DFT results

* HfTi3O5 (P3): r²SCAN+U (remark: the magnetic order is undecided) largest local moment 1.04 μB, magnetisation μ_0M 0.21 T, abs(P(E_F)) 56 %
* Mo2SiO5 (P-62m): r2SCAN theoretical density 5.19 g cm⁻³, decomposition energy ΔE_d (compound minus competing phases) 110 meV per atom, atomisation energy per atom 5.98 eV/atom
* InC (Pcc2): r²SCAN+rVV10 cell volume per atom 17.5 Å³/atom
* MnAl4N5 (I-4): r2SCAN E_f -1.28 eV/atom
* CaLaNi4Pt6 (P6/mmm): r2SCAN bulk modulus B_0 171 GPa
* TaW (R-3m): r2SCAN theoretical density 17.21 g cm⁻³, atomisation energy per atom 7.94 eV/atom, N(E_F) 0.469 per eV per atom
* Ru2VO7 (P2/c): r²SCAN+rVV10 E_f -1.61 eV/atom
* BiTi2O6 (C2/c): r²SCAN+rVV10 cell volume per atom 11.7 Å³/atom
* Nb2Fe (Cmmm): r2SCAN largest local moment 2.16 μB, magnetisation μ_0M 0.28 T, abs(P(E_F)) 22 %, energy of the lowest non-ferromagnetic order relative to the ferromagnetic state 10 meV per magnetic atom
* Ac2Ni2HfSb2F4 (P-3m1): HSE06 E (HSE06) 112 GPa, shear modulus (HSE06) 42 GPa, K_HSE06 103 GPa, acoustic impedance Z 37.7 MRayl
* In2VTe4 (P-3m1): r²SCAN+rVV10 calculated E_g 0.54 eV
* KAlBi (Amm2): r2SCAN total magnetic moment per atom 0.00 μ_B/atom
* Mo3Fe2 (P4/mbm), no spin: r2SCAN calculated E_g 0.00 eV
* Ni9Ge (P4/mmm): r2SCAN cell volume per atom 10.7 Å³/atom
* HfMn4P2 (P42/mnm): r2SCAN modulus of rigidity 87 GPa, Young's modulus E 213 GPa
* BiSc2O5 (P1): r²SCAN+rVV10 E_f -2.83 eV/atom
* ZrTi2Ni3As (P4/nmm): r2SCAN (remark: the magnetic order is undecided) total magnetic moment per atom 0.00 μ_B/atom
* Y2CuFeO5 (Pnma): r²SCAN+U spin-spiral energy gain over the lowest collinear state 4.1 meV per magnetic atom, modulation period of the spiral spin structure 14 Å, deviation from collinearity of the nearest mutually rotated spins in the spin spiral 86 degrees, magnitude of the spin-spiral wave vector q 266 ° per nm
* RhVS4 (P-3m1): r²SCAN+rVV10 (remark: the magnetic order is undecided) largest local moment 1.06 μB, magnetisation μ_0M 0.05 T, abs(P(E_F)) 14 %, energy of the lowest non-ferromagnetic order relative to the ferromagnetic state -4 meV per magnetic atom
* NbW3O8 (Imm2): r²SCAN+U theoretical density 9.02 g cm⁻³, decomposition energy ΔE_d (compound minus competing phases) 45 meV per atom
* Ta2Nb6Ge (R-3), (01-12) surface: r2SCAN surface energy γ 2.32 J m⁻²
* MoMn4C2 (C2/c): r2SCAN E_f 0.00 eV/atom
* Ti2FeSb3 (P63/mmc): r2SCAN cell volume per atom 21.1 Å³/atom
* Mg2MnWN4 (P21/m): r2SCAN theoretical density 7.48 g cm⁻³, atomisation energy per atom 5.06 eV/atom, N(E_F) 0.135 per eV per atom